DFT results

Crystal; Space group; Theory; Remark; Energy relative to the composition-weighted average of Rb₄SeTe and Rb₄STe in their R-3m forms [meV atom⁻¹]
Rb8SeSTe2; P2/m; DFT-HSE06; doubtful: it includes the strain energy of another functional's geometry; 0.610